| Compound | Symmetry | Functional | Remark | Result |
|---|---|---|---|---|
| Rb<sub>3</sub>YB<sub>2</sub>O<sub>6</sub> | P-3m1 | hybrid DFT (HSE06) | - | calculated E<sub>g</sub> (direct) 4.36 eV; calculated SOC-corrected band gap 4.36 eV |
| UScCa<sub>2</sub>O<sub>6</sub> | P2<sub>1</sub>/c | hybrid DFT (HSE06) | - | calculated E<sub>g</sub> (direct) 3.89 eV |
| vanadium(III) fluoride (VF<sub>3</sub>) | P2<sub>1</sub>/c | hybrid DFT (HSE06) | - | calculated E<sub>g</sub> (direct) 3.13 eV |
| Tl3POS3 | P63 | r2SCAN+rVV10 | - | calculated E<sub>g</sub> (direct) 2.40 eV; calculated SOC-corrected band gap 1.94 eV |
| Os<sub>2</sub>VNbLi<sub>2</sub>Ge<sub>2</sub> | P-4m2 | DFT (r2SCAN) | - | calculated E<sub>g</sub> (direct) 1.12 eV; calculated SOC-corrected band gap 0.17 eV |
| SnYbLa<sub>2</sub>O<sub>6</sub> | R-3 | hybrid DFT (HSE06) | - | calculated E<sub>g</sub> (direct) 1.51 eV; calculated SOC-corrected band gap 0.97 eV; calculated direct band gap with SOC 1.01 eV |
| CsMg4P3 | P4/mmm | hybrid DFT (HSE06) | - | calculated E<sub>g</sub> (direct) 2.11 eV; calculated SOC-corrected band gap 2.02 eV |
| TiCu<sub>2</sub>SrS<sub>4</sub> | I222 | hybrid DFT (HSE06) | - | calculated E<sub>g</sub> (direct) 1.29 eV; calculated SOC-corrected band gap 1.29 eV |
| MnN2O2 | P21/m | hybrid DFT (HSE06) | - | calculated E<sub>g</sub> (direct) 4.00 eV |
| CaBiO2(NO3) | Imm2 | r2SCAN+rVV10 | - | calculated E<sub>g</sub> (direct) 2.86 eV; calculated SOC-corrected band gap 2.63 eV |
| Ag<sub>2</sub>SrGeO<sub>4</sub> | I222 | hybrid DFT (HSE06) | - | calculated E<sub>g</sub> (direct) 2.31 eV; calculated SOC-corrected band gap 1.10 eV |
| SmKCs<sub>2</sub>Cl<sub>6</sub> | Fm-3m | hybrid DFT (HSE06) | 4f levels left out | calculated E<sub>g</sub> (direct) 6.54 eV |